First-principles data

r2SCAN gives Cu2GaBS4 (space group Pna21) a formation energy per atom of -0.57 eV/atom. r2SCAN predicts that gallium phosphide (space group P63mc) has a formation energy per atom of -0.52 eV/atom. Measurements on GaP (sphalerite, F-43m) find a formation enthalpy of -24.4 kcal/mol (298 K, dissociation pressure). HSE06 gives Al2BeLa2O7 (space group P-421m) a formation energy per atom of -3.28 eV/atom. r2SCAN+U gives V4Hf3O16 (space group P-1) (treated as non-magnetic) a formation energy per atom of -2.88 eV/atom. r2SCAN predicts that PtMnAs (space group F-43m) has a formation energy per atom of -0.50 eV/atom. r2SCAN predicts that PdCu3Bi2O7 (space group P2/m) has a formation energy per atom of -0.88 eV/atom. HSEsol gives ZnHgSi2As4 (space group Pc) a formation energy per atom of -0.17 eV/atom. r2SCAN gives SmPd5Cu4 (space group Cmmm) a formation energy per atom of -0.38 eV/atom. r2SCAN gives MgGa2SiN4 (space group R-3) a formation energy per atom of -0.67 eV/atom. r2SCAN predicts that Ta2TiO6 (space group P42/mnm) (treated as non-magnetic) has a formation energy per atom of -3.02 eV/atom. HSE06 predicts that RhBiO3 (space group R3c) has a formation energy per atom of -0.95 eV/atom. r2SCAN predicts that Ge3SiO8 (space group P32) has a formation energy per atom of -2.07 eV/atom. r2SCAN gives Al6Ca3LiO12 (space group R3m) a formation energy per atom of -3.12 eV/atom. r2SCAN predicts that Mg2Os4Si5 (space group Ibam) has a formation energy per atom of -0.20 eV/atom. r2SCAN gives sodium lutetium fluoride (space group P21/m) a formation energy per atom of -3.86 eV/atom. r2SCAN gives CuLuTe2 (space group P3m1) a formation energy per atom of -0.96 eV/atom.